DFT results

Calculations on Na_i migration in Ho2Na2B2TeO10 in P2_1/c (ion charge: 1, path: the easiest) with HSE06 on a learned potential's paths yield a diffusion energy barrier of 0.15 eV. With RPA+ on HSE06's orbitals, we obtain for vacancy-mediated C diffusion on the N sublattice in hexagonal boron nitride (neutral) (remark: this method missed its lab check) a ΔEm for three-dimensional migration of 6.05 eV. Calculations on vacancy-mediated Sn diffusion on the Si sublattice in 4H-silicon carbide (neutral, unpaired electrons: 2) with HSE06 (remark: this method missed its lab check) yield a (0 0 1) in-plane migration barrier of 6.29 eV. Calculations on P migration by the interstitial mechanism in HfO2 (polar orthorhombic, charge +5) with r2SCAN (remark: this method missed its lab check) yield an activation energy for migration along [0 0 1] of 1.44 eV. With r2SCAN, we obtain for N migration by the interstitial mechanism in TiO2 (anatase, charge +3) (remark: this method missed its lab check) a ΔEm for three-dimensional migration of 1.64 eV. With HSE06, we obtain for As_i migration in zincblende cadmium telluride (-1 charge state) a ΔEm for 3D migration of 0.60 eV. Calculations on Ti_i migration in zincblende zinc selenide (+1 charge state, unpaired electrons: 3) with r2SCAN (remark: The search reached its limit of time before it had tried every likely hop, so a lower path is likelier than usual; If the spin changes on the way, to 1 unpaired electrons, the barrier in r2SCAN could be as low as 1.28 eV; this method missed its lab check) yield a ΔEm for three-dimensional migration of 1.47 eV. Calculations on F_i migration in zircon-type hafnium silicate (-1 charge state) with HSE06 yield a migration barrier Em in the [0 0 1] direction of 0.07 eV. Calculations on B migration by the interstitial mechanism in Ag in Fm-3m (fcc) with r2SCAN yield a ΔEm for 3D migration of 0.87 eV. Calculations on Ti_i migration in zincblende gallium arsenide (+1 charge state, unpaired electrons: 3) with HSE06 yield a ΔEm for 3D migration of 1.59 eV. With r2SCAN, we obtain for Ge_i migration in θ-alumina (neutral) a migration barrier Em in the [0 1 0] direction of 0.40 eV and a (1 0 0) in-plane migration barrier (upper bound) of 3.03 eV. With HSE06, we obtain for He_i migration in rutile tin dioxide (neutral) a migration barrier Em in the [0 0 1] direction of 0.10 eV.